{"formula": "monoclinic Sr2CrBr6", "sg": "P21/c", "xc": "r2SCAN+U+rVV10", "electron density of states mass [m_e]": 7.1, "effective density of conduction states at 300 K [per cm³]": 4.7e+20, "distance to the next conduction band of its spin [eV]": 0.00, "distance to the conduction bottom of the other spin [eV]": 1.88, "hole mass [m_e]": 11, "hole density of states mass [m_e]": 5.6}
{"formula": "Sr3Rh7Si2", "sg": "R-3m", "xc": "r2SCAN meta-GGA", "permittivity at 633 nm (ε1)": -9.5, "permittivity at 633 nm (ε2)": 17}
{"formula": "orthorhombic TlSbO4", "sg": "Cmmm", "xc": "r2SCAN meta-GGA", "mean Bader charge (Tl) [e]": 1.76, "mean Bader charge (Sb) [e]": 3.04, "mean Bader charge (O) [e]": -1.20}
{"formula": "La3TiBi5", "sg": "P63/mcm", "xc": "r2SCAN+rVV10", "states at the Fermi level per eV per atom of its element (La 5d)": 0.22, "states at the Fermi level per eV per atom of its element (La 4f)": 0.076, "states at the Fermi level per eV per atom of its element (Ti 3d)": 0.60, "states at the Fermi level per eV per atom of its element (Bi 6s)": 0.009, "states at the Fermi level per eV per atom of its element (Bi 6p)": 0.27}
{"formula": "tetragonal PaNiRh2", "sg": "P4/mmm", "xc": "r2SCAN meta-GGA", "magnetisation [T]": 0.062, "spin polarisation at Fermi level [%]": -63}
{"formula": "monoclinic C14H10Cl2Cu2N4", "sg": "P21/c", "xc": "r2SCAN+rVV10", "mean Bader charge (Cu) [e]": 0.77, "mean Bader charge (C) [e]": 0.14, "mean Bader charge (N) [e]": -0.75, "mean Bader charge (H) [e]": 0.08, "mean Bader charge (Cl) [e]": -0.69}
{"formula": "monoclinic SrMoF5", "sg": "C2/c", "xc": "r2SCAN+U", "formation energy [eV per atom]": -3.37}
{"formula": "orthorhombic Rh6ZnAl5", "sg": "Cmmm", "xc": "r2SCAN meta-GGA", "colour CIELAB (L*)": 75, "colour CIELAB (a*)": 1, "colour CIELAB (b*)": 0.00, "colour CIELAB (C*)": 1}